First-principles data

r2SCAN+U predicts that the Ca_Mo–Mo_Ca double antisite in perovskite CaMoO₃ (charge: 0) has an energy to exchange two nearby atoms of 2.02 eV.
CCSD(T) embedded in RPA+ predicts that Li migration by the interstitial mechanism in C (diamond-cubic, charge +1) has a migration barrier (in all three dimensions) of 1.94 eV.